tetragonal potassium lanthanum titanium oxide KLaTi2O6 (P4/mmm), ε_biax = -0.8% in the (001) plane | PBE | length of lattice vector a 3.902 angstrom | cell length c 7.933 angstrom | mass density 5.083 g/cm3 | average distance from each atom to its closest neighbor 2.110 angstrom | smallest first-neighbour distance of lanthanum 2.668 angstrom | largest La–ligand distance in the first coordination shell 2.759 angstrom
VO2(R) | MACE-MPA-0 (machine-learned potential) | c44 84.75 GPa | Voigt-Reuss-Hill Poisson ratio ν_VRH 0.321 | polycrystalline P-wave velocity 8.539 km s⁻¹ | polycrystalline transverse sound velocity 4.381 km s⁻¹ | elastic Debye temperature θ_D 670.5 K; vs measured: VO2 (phase not stated): Debye temperature 750 K (150 to 300 K, calorimetric, heat capacity)